1. gaseous ZrCl4(py), name: tetrachloro(pyridine)zirconium: ωB97X-D3(BJ) largest Cl–Zr–N bond angle 178 deg
2. gaseous ZrCl3(NEt2)⁻, doublet, anion of: trichloro(diethylamido)zirconium: ωB97X-D3(BJ) largest Cl–Zr–N bond angle 126 deg
3. gaseous ZrCl3(NEt2), name: trichloro(diethylamido)zirconium: ωB97X-D3(BJ) largest Cl–Zr–N bond angle 108 deg